Simulation summary

CoPd3Al6 (P3m1) / r2SCAN meta-GGA / formation enthalpy: -0.68 eV/atom
Ru₄SrCsAs₄ (No. 123) / PBEsol, harmonic / lowest Γ-point optical phonon frequency (PBEsol, negative if imaginary): 45 1/cm / PBEsol maximum zone-center phonon frequency without the nonanalytic term: 285 1/cm / lowest phonon frequency at cell-doubling q-points (PBEsol, negative if imaginary): 22 1/cm / most negative imaginary-mode wavenumber calculated with the PBEsol functional (0 if none): 0 1/cm / maximum lattice vibrational frequency at the PBEsol level: 293 1/cm / average phonon wavenumber in GGA-PBEsol: 170 1/cm
RuBrCl₇ (No. 5) / r2SCAN+rVV10 / volume: 25.9 Å³ per atom
Ca3GdMg4 (Im-3m) / DFT (PBE) / compression modulus: 29 GPa